Calculated properties

When ordered Ta$_3$Al$_{0.5}$Ga$_{0.5}$ [Amm2, #38] is calculated with LDA, the DOS within ~0.2 eV of E$_F$ is 0.509 states/eV per atom.